{"compound": "monoclinic hafnia", "space_group": "P21/c", "system": "point defect N_O, 3-fold Hf-coordinated O site, mean distance 2.08 Å, total magnetic moment 0 μB for q = +3 and 1 μB for q = +2, metastable configuration for q = +2", "method": "DFT-r2SCAN", "remark": "one charge is never the lowest (negative U); this method missed its lab check", "ε(+3/+2) − Ev [eV]": 0.56, "Ec − ε(+3/+2) [eV]": 4.02}